DFT results

Task: estimate the r2SCAN+rVV10 result for cubic Cs₂PbCl₆(110) deposited on zinc-blende ZnTe(110).
Answer: work of separation 0.50 J/m², shortest distance across 2.23 Å and interface dipole 0.57 eV

Q: What does HSE06 give for Te in place of Ge or Si at the interface of Si0.75Ge0.25 on Si(001) (1.69×10¹⁴ per cm²) (remark: the alloy is an ordered stand-in)?
A: The segregation energy (from the interior of Si) is -0.05 eV, the segregation energy (from the interior of Si0.75Ge0.25) is -0.02 eV and the partition energy (inside Si0.75Ge0.25 less inside Si) is -0.03 eV.

Task: estimate the r2SCAN+rVV10 result for C2/m TaSb2(20-1) on P63/mmc BN(0001) (remark: this method failed a lab check: work of separation).
Answer: work of separation 0.34 J/m²

Q: What does r2SCAN+rVV10 with HSE06 band edges give for CuAu(101) on HfGeO4(001) (scheelite structure)?
A: The electron barrier is 1.86 eV.

Q: What does r2SCAN+rVV10 give for zinc-blende BeTe(110) deposited on tetragonal InGaP₂(100) [zincblende (110)], lattice match 2?
A: The work of separation is 1.55 J/m², the shortest distance across is 2.13 Å and the interface dipole is -0.23 eV.

Task: estimate the r2SCAN+rVV10 with HSE06 band edges result for the cubic HfO₂(110)/c-BN(110) heterojunction.
Answer: valence offset (film less substrate) -1.20 eV and conduction offset (film less substrate) -1.56 eV

Task: estimate the HSE06 + SOC result for the AlP/In₀.₈₁₂₅Al₀.₁₈₇₅As₀.₂₅P₀.₇₅ heterojunction on a (001) GaAs substrate.
Answer: electron barrier from the first layer into the second 0.256 eV, hole barrier from the first layer into the second -0.592 eV, theoretical first layer's gap 1.886 eV and theoretical second layer's gap 1.550 eV

Task: estimate the r2SCAN+rVV10 result for C2/m NbSb2(001) on Fm-3m ScSe(100).
Answer: work of separation 1.57 J/m², shortest distance across 2.61 Å and contact potential 0.59 eV

Task: estimate the r2SCAN result for a GaN channel with an a-Ti₀.₆Ga₀.₄O₁.₁N₀.₄₇ dielectric (remark: a learned potential made the glass).
Answer: insulator density 4.116 g/cm³ and insulator's optical permittivity 5.258

Task: estimate the r2SCAN+rVV10 result for P4/mmm TiAl(001) on I41/amd HfSiO4(100) (remark: this method failed a lab check: work of separation).
Answer: work of separation 2.12 J/m²

Task: estimate the r2SCAN+rVV10 with HSE06 band edges result for P63/mmc Cd(0001) on P4/nmm PrOI(001) (remark: this method failed a lab check: a barrier's change between two metals on one substrate; 4f levels left out).
Answer: electron barrier 1.31 eV and hole barrier 3.01 eV

Task: estimate the a dielectric-dependent hybrid + SOC result for the β-(Al₀.₁₂₅Ga₀.₈₇₅)₂O₃/β-Al₀.₅In₀.₂₅Ga₁.₂₅O₃ heterojunction on a (2̄01) β-Al₀.₅In₀.₂₅Ga₁.₂₅O₃ substrate (remark: this method failed a lab check: barrier for holes).
Answer: hole barrier from the first layer into the second -0.136 eV